First-principles data

Calculations on Ca on Hf's site next to N on O's site in monoclinic HfO2 in P21/c (charge -2, spin 1/2, on the O site with 4 Hf at a mean 2.20 Å, about C1 symmetry, nucleus: O with 2 Hf at 1.96 to 2.04 Å and 1 Ca at 2.21 Å, 2.69 Å from the atom with the most spin) with DD-PBE0 on HSE06 geometries yield an isotropic part of the ¹⁷O hyperfine tensor of -10.2 MHz, an anisotropic part b of the ¹⁷O hyperfine interaction (A∥ = a_iso + 2b) of -4.64 MHz, an oxygen-17 quadrupole coupling constant (QCC) of -0.97 MHz and a spin-up minus spin-down electron count in the atom's Voronoi cell of 0.026 electrons. Calculations on the reaction Al-O-H* + GaMe3 → Al-O-GaMe2* + CH4 (next cycle's ligand exchange; following O-H* + AlMe3 → O-AlMe2* + CH4 and then O-AlMe2* + H2O → O-AlMe(OH)* + CH4 and then O-AlMe(OH)* + H2O → O-Al(OH)2* + CH4; the grafted Al is bonded to one O and one OH of the surface) on α-cristobalite SiO2(101) with a single-silanol surface concentration of 4.9 × 10¹⁴ cm⁻² (in-plane supercell area of 1.63 nm²) with rev-vdW-DF2//r²SCAN+rVV10 (remark: not checked against measurements; the reference surface relaxed to a lower form; the starting fragment isn't quite the equation's) yield an energy change on reactant adsorption (adsorbed minus separated) of -0.92 eV, an overall reaction energy ΔE (isolated reactants → isolated products) of -1.87 eV, a ΔE_rxn from separated reactants to products still adsorbed on the surface of -2.07 eV and a desorption energy E_des of the gaseous product of 0.20 eV. With r²SCAN+rVV10, we obtain for the band of the rock of NH2 bonded to Al (mixed with the Al-N stretch of NH2 bonded to Al; 4 modes per cell) at the reacting site before the step N-H* + Hf(NMe2)4 → N-Hf(NMe2)3* + HNMe2 on AlN(10-10), with one NH2 on each top Al and one H on each top N (0.9 nm² cell) (remark: less sure, as it couples to atoms that were held) a contribution of the assigned motion to the band of 59 %. With r²SCAN on HSE06 geometries, we obtain for Mg on Al's site next to Zr on Al's site in α-Al2O3 in R-3c (charge -1, spin 1/2, about C1 symmetry, nucleus: Zr with 6 O at 1.97 to 2.21 Å, part of the defect and with the most spin) a spin-up minus spin-down electron count in the atom's Voronoi cell of 0.697 electrons. Calculations on the dissociation of adsorbed MoO2I2 into adsorbed MoOI2 and O on O-precovered Mo(321) (10.8 O atoms per nm²) (in-plane cell area 1.11 nm²) with harmonic transition-state theory on r²SCAN+rVV10//rev-vdW-DF2 (remark: the same calculation in rev-vdW-DF2 missed its lab check on clean surfaces' barriers; the layer rearranges into a higher form than its reference, and a lower one may exist; it may split as it lands; the barrier may be far too high, as the path may not begin at the reactant's lowest pose; the saddle has no imaginary mode on a rigid slab; may be too fast, as any rise to the separated fragments isn't counted) yield a log10 k_fwd (s⁻¹) at 200 °C of -0.4, a log10 k_fwd (s⁻¹) at 300 °C of 2.0 and a log10 k_fwd (s⁻¹) at 400 °C of 3.7. Calculations on Mg on Ga's site next to a vacancy of As in zinc-blende GaAs in F-43m (charge +1, spin 1/2, about C3v symmetry, nucleus: Ga with 3 As at 2.42 to 2.43 Å, with the most spin, mean of 3 alike) with HSE06 hybrid DFT (remark: this charge is never the stable one; not fully relaxed) yield a spin-up minus spin-down electron count in the atom's Voronoi cell of 0.183 electrons, a site-projected net spin of s character (PAW sphere) of 0.006 electrons, a N_p↑ − N_p↓ in the atom's PAW sphere of 0.072 electrons and a d-orbital spin population in the atom's PAW sphere of 0.002 electrons.